A Ga atom (neighbours O at 1.82, 1.86 and 1.93 Å; nearest metal Ga at 2.78 Å; 1.76 Å from the defect) with the most spin in its sphere at an O vacancy (charge +1; the missing O was bonded to 2 Ga; nearest metals Ga at 1.8 Å, Ga at 1.9 Å, Ga at 2.6 Å, Ga at 3.6 Å and Ga at 3.6 Å) in amorphous Ga<sub>2</sub>O<sub>3</sub> (a-Ga<sub>2</sub>O<sub>3</sub>) was studied in LAK on r²SCAN geometries (remark: not checked against measurements; a learned potential made the glass; the structure isn't a minimum in HSE06; the isotropic part lacks core polarization; this form is never the stable one in HSE06), where its ⁶⁹Ga isotropic HFC constant equals 2097 MHz, its principal ⁶⁹Ga hyperfine coupling constant of smallest magnitude equals 2017 MHz, its intermediate-magnitude principal value of the ⁶⁹Ga hyperfine tensor equals 2018 MHz and its largest-magnitude principal value of the ⁶⁹Ga hyperfine tensor equals 2255 MHz.